{"compound": "In2Te4V", "space_group": "P-3m1", "method": "r²SCAN+rVV10", "crystallographic density D_x [g/cm³]": 5.69, "decomposition energy ΔE_d (compound minus competing phases) [meV per atom]": -5, "atomisation energy per atom [eV/atom]": 3.38}
{"compound": "NbS3", "space_group": "P21/m", "method": "r²SCAN+rVV10", "crystallographic density D_x [g/cm³]": 4.21, "decomposition energy ΔE_d (compound minus competing phases) [meV per atom]": 53, "atomisation energy per atom [eV/atom]": 4.92, "N(E_F) [per eV per atom]": 0.33, "experiment": "NbS3 (distorted ZrSe3 type, P-1): density = 4.143 g/cm³"}
{"compound": "OZn3", "space_group": "C2", "method": "r2SCAN meta-GGA", "crystallographic density D_x [g/cm³]": 6.65, "decomposition energy ΔE_d (compound minus competing phases) [meV per atom]": 33, "atomisation energy per atom [eV/atom]": 2.60, "N(E_F) [per eV per atom]": 0.11}
{"compound": "Cs2(H3PO4)(SeO4)", "space_group": "P21/c", "method": "r2SCAN meta-GGA", "crystallographic density D_x [g/cm³]": 3.42, "decomposition energy ΔE_d (compound minus competing phases) [meV per atom]": -2, "atomisation energy per atom [eV/atom]": 4.08}